Ti3Mo2S2 (Imm2)
functional: r²SCAN
remark: the magnetic order is undecided
magnetic moment per atom: 0.09 μB/atom

RbK5Na4Lu14O26 (Pm)
functional: r²SCANh
calculated electronic band gap: 5.13 eV